| Compound | Space group | Theory | Result |
|---|---|---|---|
| InCoPt2 | P4/mmm | HSE06 | elastic constant C13 149.8 GPa; elastic constant C33 246.3 GPa; elastic constant C44 82.19 GPa; maximum site-projected spin moment 2.131 Bohr magnetons; ν_VRH 0.344; polycrystalline longitudinal elastic wave velocity v_l 4.189 km s⁻¹ |
| PtAuAg2 | P4mm | PBEsol | elastic constant C13 146.8 GPa; elastic constant C33 194.2 GPa; elastic constant C44 58.73 GPa; intraband plasma frequency ω_p (isotropic average) 7.063 eV; ω_p (basal plane) 7.338 eV; ħω_p,c 6.477 eV |
| BiInK2Cl6 | R3 | PBEsol | elastic constant C13 14.97 GPa; elastic constant C33 18.61 GPa; elastic constant C44 7.65 GPa; ν_VRH 0.369; polycrystalline longitudinal elastic wave velocity v_l 2.834 km s⁻¹; isotropic aggregate V_S 1.291 km s⁻¹ |
| MgPbC2O6 | R-3 | HISS | elastic constant C13 62.85 GPa; elastic constant C33 95.34 GPa; elastic constant C44 33.09 GPa; ν_VRH 0.314; polycrystalline longitudinal elastic wave velocity v_l 5.353 km s⁻¹; isotropic aggregate V_S 2.789 km s⁻¹ |